| formula | system | theory | remark | electric quadrupole coupling constant C_Q of the O-17 nucleus [MHz] |
|---|---|---|---|---|
| amorphous form of InGaZnO$_{4}$ | O atom (bonded to 1 In and 3 Ga; 2.81 Å from the defect) at an O vacancy holding one H (charge +1; as H on metal; the missing O was bonded to 1 In, 1 Ga and 1 Zn; nearest metals Ga at 2.0 Å, In at 2.3 Å, Zn at 2.5 Å, Ga at 2.8 Å and Ga at 3.2 Å) | LAK on r²SCAN geometries | such values missed their lab check; a learned potential made the glass | 2.78 |